At the TASK on r²SCAN+rVV10 geometries level, an orthorhombic (Pca2_1) HfO2(001) ferroelectric capacitor with B-terminated ZrB2(0001) electrodes at zero bias (8 cation layers thick, AlB2-type ZrB2 strained to match the film, abrupt interfaces, single domain, polarization referenced to cubic fluorite) (remark: the same calculation in HSE06 missed its lab check) shows a hole injection barrier at the electrode to which the polarization points of 1.87 eV.